Computed values

Q: What does B2GP-PLYP-D3(BJ)//ωB97X-D3(BJ) give for gaseous SiH3(NEt2) (name: (diethylamino)silane) (remark: not checked against measurements)?
A: The vertical IP is 8.30 eV and the adiabatic ionization potential is 7.81 eV.

Q: What does r²SCAN-D4//ωB97X-D3(BJ) give for gaseous Ru(allyl)Br(CO)3 (name: (allyl)bromotricarbonylruthenium) (remark: not checked against measurements)?
A: The vertical IP is 8.76 eV, the adiabatic ionization potential is 8.35 eV, the adiabatic EA with rearrangement of the anion is 1.41 eV and the anion vertical detachment energy (after anion rearrangement) is 2.68 eV.

Q: What does r²SCAN-D4//ωB97X-D3(BJ) give for gaseous WSF3 (name: trifluorosulfidotungsten) (remark: not checked against measurements)?
A: The vertical IP is 8.77 eV, the adiabatic ionization potential is 7.91 eV, the electron affinity at the fixed neutral geometry is 1.33 eV, the adiabatic EA is 2.06 eV and the vertical electron detachment energy of the anion is 2.81 eV.

Q: What does r²SCAN-D4//ωB97X-D3(BJ) give for gaseous Zr(OMe) (name: methoxozirconium) (remark: not checked against measurements)?
A: The vertical IP is 5.78 eV, the adiabatic ionization potential is 5.75 eV, the electron affinity at the fixed neutral geometry is 0.40 eV, the adiabatic EA is 0.51 eV and the vertical electron detachment energy of the anion is 0.59 eV.

Task: estimate the B2GP-PLYP-D3(BJ)//ωB97X-D3(BJ) result for gaseous GaCl3(thf) (name: trichloro(tetrahydrofuran)gallium) (remark: not checked against measurements).
Answer: vertical IP 10.74 eV, adiabatic ionization potential 9.96 eV, EA_ad (anion is a loosely bound fragment complex) 0.91 eV and VDE (fragmented anion, loosely held together) 3.43 eV

Task: estimate the PBE0-D3(BJ)//ωB97X-D3(BJ) result for gaseous AlH2(PH3) (name: dihydrido(phosphine)aluminium) (remark: not checked against measurements).
Answer: vertical IP 6.75 eV, adiabatic ionization potential 6.03 eV, electron affinity at the fixed neutral geometry 0.40 eV, adiabatic EA 0.78 eV and vertical electron detachment energy of the anion 1.09 eV

Task: estimate the r²SCAN-D4//ωB97X-D3(BJ) result for gaseous As(SH)2 (name: bis(sulfanyl)arsenic) (remark: not checked against measurements).
Answer: vertical IP 7.51 eV, adiabatic ionization potential 7.41 eV, electron affinity at the fixed neutral geometry 0.86 eV, adiabatic EA 1.66 eV and vertical electron detachment energy of the anion 1.94 eV

Q: What does CCSD(T)//ωB97X-D3(BJ) give for gaseous TeH(NCO) (name: hydrido(isocyanato)tellurium) (remark: not checked against measurements)?
A: The vertical IP is 8.86 eV, the adiabatic ionization potential is 8.76 eV, the electron affinity at the fixed neutral geometry is 0.44 eV, the adiabatic EA is 1.60 eV and the vertical electron detachment energy of the anion is 2.85 eV.

Task: estimate the ωB97M-V//ωB97X-D3(BJ) result for gaseous Ti(NH3) (name: amminetitanium) (remark: not checked against measurements).
Answer: vertical IP 5.27 eV and adiabatic ionization potential 5.27 eV

Q: What does r²SCAN-D4//ωB97X-D3(BJ) give for gaseous GaClBr2 (name: dibromochlorogallium) (remark: this method's mean absolute error is over its lab check's limit)?
A: The vertical IP is 10.45 eV.

Q: What does B2GP-PLYP-D3(BJ)//ωB97X-D3(BJ) give for gaseous PtBr2(CO)2 (name: dibromodicarbonylplatinum) (remark: not checked against measurements)?
A: The vertical IP is 9.52 eV, the adiabatic ionization potential is 9.19 eV, the electron affinity at the fixed neutral geometry is 1.05 eV, the adiabatic EA is 1.94 eV and the vertical electron detachment energy of the anion is 2.88 eV.

Task: estimate the r²SCAN-D4//ωB97X-D3(BJ) result for gaseous GeMe3(iPr) (name: isopropyltrimethylgermane) (remark: not checked against measurements).
Answer: vertical IP 8.87 eV and adiabatic ionization potential 7.91 eV

Q: What does r²SCAN-D4//ωB97X-D3(BJ) give for gaseous HfF3(NH3) (name: amminetrifluorohafnium) (remark: not checked against measurements)?
A: The vertical IP is 7.07 eV, the adiabatic ionization potential is 5.87 eV, the electron affinity at the fixed neutral geometry is 0.45 eV, the adiabatic EA is 0.55 eV and the vertical electron detachment energy of the anion is 0.76 eV.

Q: What does r²SCAN-D4//ωB97X-D3(BJ) give for gaseous Zr(OMe)4(OH2) (name: aquatetramethoxozirconium) (remark: not checked against measurements)?
A: The vertical IP is 8.48 eV and the adiabatic ionization potential is 8.04 eV.

Task: estimate the PBE0-D3(BJ)//ωB97X-D3(BJ) result for gaseous MgEtCl (name: chloro(ethyl)magnesium) (remark: not checked against measurements).
Answer: vertical IP 9.08 eV, adiabatic ionization potential 8.40 eV, adiabatic EA 0.63 eV and vertical electron detachment energy of the anion 1.18 eV

Q: What does PBE0-D3(BJ)//ωB97X-D3(BJ) give for gaseous ZrCl4(CO) (name: carbonyltetrachlorozirconium) (remark: not checked against measurements)?
A: The vertical IP is 11.15 eV, the adiabatic ionization potential is 10.39 eV, the electron affinity at the fixed neutral geometry is 1.35 eV, the adiabatic EA is 2.15 eV and the vertical electron detachment energy of the anion is 2.87 eV.

Task: estimate the B2GP-PLYP-D3(BJ)//ωB97X-D3(BJ) result for gaseous AlH3(OH2) (name: aquatrihydridoaluminium) (remark: not checked against measurements).
Answer: vertical IP 10.20 eV and adiabatic ionization potential 8.97 eV

Q: What does ωB97M-V//ωB97X-D3(BJ) give for gaseous Ta(OMe) (name: methoxotantalum) (remark: not checked against measurements)?
A: The vertical IP is 6.72 eV, the electron affinity at the fixed neutral geometry is 0.17 eV, the adiabatic EA is 0.29 eV and the vertical electron detachment energy of the anion is 0.37 eV.

Q: What does r²SCAN-D4//ωB97X-D3(BJ) give for gaseous IrI3 (name: iridium triiodide) (remark: not checked against measurements; includes a large, rough spin-orbit shift; a ground state's spin is unsure)?
A: The vertical IP is 7.93 eV.

Task: estimate the CCSD(T)//ωB97X-D3(BJ) result for gaseous La(OMe) (name: methoxolanthanum) (remark: not checked against measurements; not a one-electron transition, so may not be a spectrum's first strong band).
Answer: vertical IP 5.50 eV

Task: estimate the r²SCAN-D4//ωB97X-D3(BJ) result for gaseous RhCp(cod) (name: (1,5-cyclooctadiene)(cyclopentadienyl)rhodium) (remark: not checked against measurements).
Answer: vertical IP 6.88 eV and adiabatic ionization potential 6.51 eV

Q: What does ωB97M-V//ωB97X-D3(BJ) give for gaseous Mn(CO) (name: carbonylmanganese) (remark: not checked against measurements)?
A: The vertical IP is 7.54 eV.

Q: What does ωB97M-V//ωB97X-D3(BJ) give for gaseous SiH2(NSi2H6) (name: (disilylamido)dihydridosilicon) (remark: not checked against measurements)?
A: The vertical IP is 7.68 eV, the adiabatic ionization potential is 6.50 eV, the electron affinity at the fixed neutral geometry is 0.91 eV, the adiabatic EA is 1.80 eV and the vertical electron detachment energy of the anion is 2.61 eV.

Q: What does PBE0-D3(BJ)//ωB97X-D3(BJ) give for gaseous TaCl4(OEt) (name: tetrachloro(ethoxo)tantalum) (remark: not checked against measurements)?
A: The vertical IP is 10.37 eV, the adiabatic ionization potential is 9.54 eV, the electron affinity at the fixed neutral geometry is 1.76 eV, the adiabatic EA is 2.01 eV and the vertical electron detachment energy of the anion is 2.34 eV.

Task: estimate the ωB97M-V//ωB97X-D3(BJ) result for gaseous W(CO)5(CNMe) (name: pentacarbonyl(methyl isocyanide)tungsten) (remark: not checked against measurements; far from the other functionals).
Answer: vertical IP 7.38 eV and adiabatic ionization potential 7.21 eV

Q: What does CCSD(T)//ωB97X-D3(BJ) give for gaseous CH2Cl2 (name: dichloromethane)?
A: The vertical IP is 11.51 eV and the adiabatic ionization potential is 11.09 eV.

Q: What does ωB97M-V//ωB97X-D3(BJ) give for gaseous GaMe(PH3) (name: methyl(phosphine)gallium) (remark: not checked against measurements)?
A: The vertical IP is 7.40 eV and the adiabatic ionization potential is 7.01 eV.

Q: What does PBE0-D3(BJ)//ωB97X-D3(BJ) give for gaseous SiCl2(NMe2)2 (name: dichlorobis(dimethylamino)silane) (remark: not checked against measurements)?
A: The vertical IP is 8.44 eV and the adiabatic ionization potential is 7.77 eV.

Q: What does PBE0-D3(BJ)//ωB97X-D3(BJ) give for gaseous SnF4(C2H4) (name: (ethylene)tetrafluorotin) (remark: not checked against measurements)?
A: The vertical IP is 11.73 eV, the adiabatic ionisation potential (AIP) for forming the cation as weakly bound fragments is 10.16 eV, the electron affinity at the fixed neutral geometry is 0.97 eV, the adiabatic EA is 2.28 eV and the vertical electron detachment energy of the anion is 3.79 eV.

Task: estimate the r²SCAN-D4//ωB97X-D3(BJ) result for gaseous PbCl4 (name: lead tetrachloride) (remark: not checked against measurements).
Answer: vertical IP 11.18 eV, adiabatic ionization potential 10.81 eV, electron affinity at the fixed neutral geometry 2.87 eV, adiabatic EA 3.94 eV and vertical electron detachment energy of the anion 4.35 eV

Task: estimate the B2GP-PLYP-D3(BJ)//ωB97X-D3(BJ) result for gaseous FeI2(CO) (name: carbonyldiiodoiron) (remark: not checked against measurements).
Answer: vertical IP 8.98 eV and first adiabatic ionization energy (cation relaxes to a rearranged structure) 8.91 eV

Q: What does r²SCAN-D4//ωB97X-D3(BJ) give for gaseous MgH(NMe2) (name: (dimethylamido)hydridomagnesium) (remark: not checked against measurements)?
A: The vertical IP is 7.34 eV, the adiabatic ionization potential is 7.09 eV, the adiabatic EA is 0.46 eV and the vertical electron detachment energy of the anion is 0.97 eV.